Calculated properties

[r²SCAN+rVV10] Na₂HfGeO₅ [No. 14]: enthalpy of formation = -2.60 eV per atom
[r²SCAN] MnFe₃Al₄ [No. 229], spin polarisation off: enthalpy of formation = 0.00 eV per atom
[r²SCAN] Zr₂Cd₃ [No. 139]: enthalpy of formation = -0.14 eV per atom
[r²SCAN] InAs₃O₉ [No. 33]: enthalpy of formation = -1.36 eV per atom
[r²SCAN+U+rVV10] NaNiCoO4 [C2/m]: enthalpy of formation = -1.20 eV per atom
[r²SCAN] Ba₂P₇Br [No. 11]: enthalpy of formation = -0.94 eV per atom
[r²SCAN] HfIr₅Ga₂ [No. 139]: enthalpy of formation = -0.63 eV per atom
[r²SCAN+rVV10] Mn₄Fe(OH)₁₀F₉·2H₂O [No. 1]: enthalpy of formation = -1.67 eV per atom
[HSE] ordered Hg₀.₅Cd₀.₅O [No. 166]: enthalpy of formation = -0.69 eV per atom
[r²SCAN] NaSc₇Ta₄WC₉F₆ [No. 8]: enthalpy of formation = -1.78 eV per atom
[HSE] BiIn₇Ga₁₆N₂₄ [No. 6]: enthalpy of formation = -0.28 eV per atom
[r²SCAN+rVV10] YScN2 [R-3m]: enthalpy of formation = -2.09 eV per atom
[r²SCAN+rVV10] Ni6P2S [P-62m]: enthalpy of formation = -0.34 eV per atom
[r²SCAN+U] Magnéli phase Ti₆O₁₁: enthalpy of formation = -3.26 eV per atom; vs experiment: formation enthalpy = -5248.1 kJ/mol, or -3.1996 eV/atom (298 K)
[r²SCAN] Nd₂ZnO₄ [No. 138]: enthalpy of formation = -2.99 eV per atom
[r²SCAN+rVV10] NaScZr₂S₆ [No. 162]: enthalpy of formation = -1.88 eV per atom
[r²SCAN] ZrRh₃Au₂ [No. 164]: enthalpy of formation = -0.46 eV per atom
[r²SCAN+rVV10] Na₈HgTe₄ [No. 123]: enthalpy of formation = -1.00 eV per atom
[r²SCAN] LaCuMgS₃ [No. 63]: enthalpy of formation = -1.67 eV per atom
[r²SCAN] AgTe [No. 216]: enthalpy of formation = 0.08 eV per atom
[r²SCAN] CaBe13 [Fm-3c]: enthalpy of formation = -0.10 eV per atom
[HSE] CaGe₂O₅ [No. 2]: enthalpy of formation = -2.15 eV per atom
[r²SCAN] Ta3Si2B4 [Immm]: enthalpy of formation = -0.59 eV per atom
[r²SCAN] Er3PdCu [R3]: enthalpy of formation = -0.49 eV per atom
[HSEsol] LiAgF4 [I-4]: enthalpy of formation = -1.68 eV per atom
[r²SCAN] AlNb₂N₃ [No. 194]: enthalpy of formation = -1.38 eV per atom
[r²SCANh] Cs₃GaSe₃ [No. 12]: enthalpy of formation = -1.32 eV per atom
[r²SCAN] Na₁₂Mg₂In₈Ge₂Se₅S₁₉ [No. 6]: enthalpy of formation = -1.06 eV per atom
[r²SCAN] Y3Si2 [Cmmm]: enthalpy of formation = -0.67 eV per atom
[r²SCAN] Ru₄Pt₃ [No. 139]: enthalpy of formation = -0.03 eV per atom
[r²SCAN] GdMgAlO4 [P21/c]: enthalpy of formation = -3.27 eV per atom
[r²SCAN] Zr₅Al₃N [No. 193]: enthalpy of formation = -0.80 eV per atom